First-principles data

AlAs8In7 (F-43m, cubic); r²SCAN+rVV10 and r²SCAN; maximum longitudinal piezoelectric coefficient e_33*: 0.08 C/m²; largest longitudinal piezoelectric modulus d: 0.9 pC/N; maximum piezoelectric strain constant in shear: 1.6 pC/N; hydrostatic piezoelectric strain coefficient (magnitude): 0.0 pC/N; maximum longitudinal piezoelectric voltage coefficient: 7.2 mV m/N; maximum thickness-mode electromechanical coupling coefficient k_t²: 0.0 %
Mn6OF11 (Cm); r²SCAN+U and HSE06; maximum longitudinal piezoelectric coefficient e_33*: 0.47 C/m²; largest longitudinal piezoelectric modulus d: 4.3 pC/N; maximum piezoelectric strain constant in shear: 6.5 pC/N; hydrostatic piezoelectric strain coefficient (magnitude): 1.6 pC/N; maximum longitudinal piezoelectric voltage coefficient: 56.9 mV m/N; maximum thickness-mode electromechanical coupling coefficient k_t²: 1.9 %
BiO6PdSb (P312, trigonal); r2SCAN; maximum longitudinal piezoelectric coefficient e_33*: 0.59 C/m²; largest longitudinal piezoelectric modulus d: 5.1 pC/N; maximum piezoelectric strain constant in shear: 11.0 pC/N; hydrostatic piezoelectric strain coefficient (magnitude): 0.0 pC/N; maximum longitudinal piezoelectric voltage coefficient: 28.0 mV m/N; maximum thickness-mode electromechanical coupling coefficient k_t²: 0.7 %
EuNa10Sn12 (I-43m, cubic); r²SCAN and PBEsol+U; maximum longitudinal piezoelectric coefficient e_33*: 0.18 C/m²; largest longitudinal piezoelectric modulus d: 5.7 pC/N; maximum piezoelectric strain constant in shear: 9.8 pC/N; hydrostatic piezoelectric strain coefficient (magnitude): 0.0 pC/N; maximum longitudinal piezoelectric voltage coefficient: 31.3 mV m/N; maximum thickness-mode electromechanical coupling coefficient k_t²: 0.4 %
In2S3TeZn (P1, triclinic); r²SCAN+rVV10 and r²SCAN; maximum longitudinal piezoelectric coefficient e_33*: 0.43 C/m²; largest longitudinal piezoelectric modulus d: 6.7 pC/N; maximum piezoelectric strain constant in shear: 11.7 pC/N; hydrostatic piezoelectric strain coefficient (magnitude): 1.0 pC/N; maximum longitudinal piezoelectric voltage coefficient: 77.0 mV m/N; maximum thickness-mode electromechanical coupling coefficient k_t²: 2.4 %
potassium yttrium polyphosphate (KYP4O12) (P21, monoclinic); r2SCAN; maximum longitudinal piezoelectric coefficient e_33*: 0.35 C/m²; largest longitudinal piezoelectric modulus d: 5.1 pC/N; maximum piezoelectric strain constant in shear: 7.5 pC/N; hydrostatic piezoelectric strain coefficient (magnitude): 3.5 pC/N; maximum longitudinal piezoelectric voltage coefficient: 73.1 mV m/N; maximum thickness-mode electromechanical coupling coefficient k_t²: 1.9 %
BaO8SrY4 (Pmc21, orthorhombic); r2SCAN; maximum longitudinal piezoelectric coefficient e_33*: 0.24 C/m²; largest longitudinal piezoelectric modulus d: 1.9 pC/N; maximum piezoelectric strain constant in shear: 3.0 pC/N; hydrostatic piezoelectric strain coefficient (magnitude): 0.5 pC/N; maximum longitudinal piezoelectric voltage coefficient: 10.2 mV m/N; maximum thickness-mode electromechanical coupling coefficient k_t²: 0.2 %
Bi2O5Te (Aem2, orthorhombic); r²SCAN+rVV10 and r²SCAN; maximum longitudinal piezoelectric coefficient e_33*: 0.60 C/m²; largest longitudinal piezoelectric modulus d: 10.7 pC/N; maximum piezoelectric strain constant in shear: 25.5 pC/N; hydrostatic piezoelectric strain coefficient (magnitude): 0.7 pC/N; maximum longitudinal piezoelectric voltage coefficient: 55.4 mV m/N; maximum thickness-mode electromechanical coupling coefficient k_t²: 2.3 %
LiSiBO4 (I-4); r2SCAN; maximum longitudinal piezoelectric coefficient e_33*: 0.37 C/m²; largest longitudinal piezoelectric modulus d: 2.1 pC/N; maximum piezoelectric strain constant in shear: 6.1 pC/N; hydrostatic piezoelectric strain coefficient (magnitude): 0.0 pC/N; maximum longitudinal piezoelectric voltage coefficient: 39.2 mV m/N; maximum thickness-mode electromechanical coupling coefficient k_t²: 1.1 %
AlFeLa3S7 (P63, hexagonal); r²SCAN and HSE06; maximum longitudinal piezoelectric coefficient e_33*: 1.70 C/m²; largest longitudinal piezoelectric modulus d: 53.3 pC/N; maximum piezoelectric strain constant in shear: 56.0 pC/N; hydrostatic piezoelectric strain coefficient (magnitude): 16.0 pC/N; maximum longitudinal piezoelectric voltage coefficient: 190 mV m/N; maximum thickness-mode electromechanical coupling coefficient k_t²: 19.2 %
AgBiS8Y4 (R3m, rhombohedral); r²SCAN+rVV10 and r²SCAN; maximum longitudinal piezoelectric coefficient e_33*: 0.37 C/m²; largest longitudinal piezoelectric modulus d: 4.4 pC/N; maximum piezoelectric strain constant in shear: 5.1 pC/N; hydrostatic piezoelectric strain coefficient (magnitude): 3.1 pC/N; maximum longitudinal piezoelectric voltage coefficient: 33.5 mV m/N; maximum thickness-mode electromechanical coupling coefficient k_t²: 1.0 %
Cs3O3Sb (P213, cubic); r²SCAN+rVV10 and r²SCAN; maximum longitudinal piezoelectric coefficient e_33*: 0.05 C/m²; largest longitudinal piezoelectric modulus d: 2.2 pC/N; maximum piezoelectric strain constant in shear: 3.7 pC/N; hydrostatic piezoelectric strain coefficient (magnitude): 0.0 pC/N; maximum longitudinal piezoelectric voltage coefficient: 31.2 mV m/N; maximum thickness-mode electromechanical coupling coefficient k_t²: 0.1 %
Au3NbTe4 (P-43m, cubic); r²SCAN+rVV10 and r²SCAN; maximum longitudinal piezoelectric coefficient e_33*: 0.19 C/m²; largest longitudinal piezoelectric modulus d: 5.4 pC/N; maximum piezoelectric strain constant in shear: 9.4 pC/N; hydrostatic piezoelectric strain coefficient (magnitude): 0.0 pC/N; maximum longitudinal piezoelectric voltage coefficient: 54.3 mV m/N; maximum thickness-mode electromechanical coupling coefficient k_t²: 0.6 %
AlPSe4 (P-42c, tetragonal); r²SCAN+rVV10 and r²SCAN; maximum longitudinal piezoelectric coefficient e_33*: 0.06 C/m²; hydrostatic piezoelectric strain coefficient (magnitude): 0.0 pC/N; maximum thickness-mode electromechanical coupling coefficient k_t²: 0.2 %; square of the largest thickness-shear coupling factor k: 1.0 %; maximum e_31,f: 0.12 C/m²; maximum thin-film energy harvesting figure of merit: 0.25 GPa
GeNb2O6 (Cc, monoclinic); r2SCAN; maximum longitudinal piezoelectric coefficient e_33*: 1.40 C/m²; largest longitudinal piezoelectric modulus d: 6.5 pC/N; maximum piezoelectric strain constant in shear: 12.0 pC/N; hydrostatic piezoelectric strain coefficient (magnitude): 6.8 pC/N; maximum longitudinal piezoelectric voltage coefficient: 17.7 mV m/N; maximum thickness-mode electromechanical coupling coefficient k_t²: 2.5 %
Gd7O12Y (I212121, orthorhombic); r²SCAN and HSE06; maximum longitudinal piezoelectric coefficient e_33*: 0.00 C/m²; largest longitudinal piezoelectric modulus d: 0.0 pC/N; maximum piezoelectric strain constant in shear: 0.1 pC/N; hydrostatic piezoelectric strain coefficient (magnitude): 0.0 pC/N; maximum longitudinal piezoelectric voltage coefficient: 0.0 mV m/N; maximum thickness-mode electromechanical coupling coefficient k_t²: 0.0 %
PZT 25/75 (Pb4ZrTi3O12) (I4mm, tetragonal); r2SCAN; maximum longitudinal piezoelectric coefficient e_33*: 4.89 C/m²; largest longitudinal piezoelectric modulus d: 121 pC/N; maximum piezoelectric strain constant in shear: 108 pC/N; hydrostatic piezoelectric strain coefficient (magnitude): 73.3 pC/N; maximum longitudinal piezoelectric voltage coefficient: 244 mV m/N; maximum thickness-mode electromechanical coupling coefficient k_t²: 50.4 %
AlNd3NiS7 (P63, hexagonal); r²SCAN and HSE06; maximum longitudinal piezoelectric coefficient e_33*: 1.08 C/m²; largest longitudinal piezoelectric modulus d: 22.0 pC/N; maximum piezoelectric strain constant in shear: 24.1 pC/N; hydrostatic piezoelectric strain coefficient (magnitude): 4.7 pC/N; maximum longitudinal piezoelectric voltage coefficient: 140 mV m/N; maximum thickness-mode electromechanical coupling coefficient k_t²: 9.0 %
Ag3Al2InSe6 (I-4, tetragonal); r²SCAN+rVV10 and r²SCAN; maximum longitudinal piezoelectric coefficient e_33*: 0.31 C/m²; largest longitudinal piezoelectric modulus d: 9.0 pC/N; maximum piezoelectric strain constant in shear: 20.5 pC/N; hydrostatic piezoelectric strain coefficient (magnitude): 0.0 pC/N; maximum longitudinal piezoelectric voltage coefficient: 105 mV m/N; maximum thickness-mode electromechanical coupling coefficient k_t²: 1.4 %
half-Heusler ErNiSb; r2SCAN; maximum longitudinal piezoelectric coefficient e_33*: 0.38 C/m²; largest longitudinal piezoelectric modulus d: 3.3 pC/N; maximum piezoelectric strain constant in shear: 5.7 pC/N; hydrostatic piezoelectric strain coefficient (magnitude): 0.0 pC/N; maximum longitudinal piezoelectric voltage coefficient: 18.7 mV m/N; maximum thickness-mode electromechanical coupling coefficient k_t²: 0.5 %
Al2BiLaO6 (Imm2, orthorhombic); r2SCAN; maximum longitudinal piezoelectric coefficient e_33*: 3.49 C/m²; largest longitudinal piezoelectric modulus d: 18.9 pC/N; maximum piezoelectric strain constant in shear: 38.1 pC/N; hydrostatic piezoelectric strain coefficient (magnitude): 13.3 pC/N; maximum longitudinal piezoelectric voltage coefficient: 35.0 mV m/N; maximum thickness-mode electromechanical coupling coefficient k_t²: 10.8 %
Ba5Mo2O10 (Cc, monoclinic); r²SCAN+U and PBEsol+U; maximum longitudinal piezoelectric coefficient e_33*: 1.01 C/m²; largest longitudinal piezoelectric modulus d: 11.9 pC/N; maximum piezoelectric strain constant in shear: 19.9 pC/N; hydrostatic piezoelectric strain coefficient (magnitude): 5.1 pC/N; maximum longitudinal piezoelectric voltage coefficient: 48.2 mV m/N; maximum thickness-mode electromechanical coupling coefficient k_t²: 3.6 %
CuLuS2 (P3m1, trigonal); r2SCAN; maximum longitudinal piezoelectric coefficient e_33*: 0.43 C/m²; largest longitudinal piezoelectric modulus d: 4.3 pC/N; maximum piezoelectric strain constant in shear: 8.2 pC/N; hydrostatic piezoelectric strain coefficient (magnitude): 1.2 pC/N; maximum longitudinal piezoelectric voltage coefficient: 32.8 mV m/N; maximum thickness-mode electromechanical coupling coefficient k_t²: 0.9 %
GaNaO4Si (P63, hexagonal); r2SCAN; maximum longitudinal piezoelectric coefficient e_33*: 0.22 C/m²; largest longitudinal piezoelectric modulus d: 2.8 pC/N; maximum piezoelectric strain constant in shear: 6.3 pC/N; hydrostatic piezoelectric strain coefficient (magnitude): 1.7 pC/N; maximum longitudinal piezoelectric voltage coefficient: 46.5 mV m/N; maximum thickness-mode electromechanical coupling coefficient k_t²: 0.8 %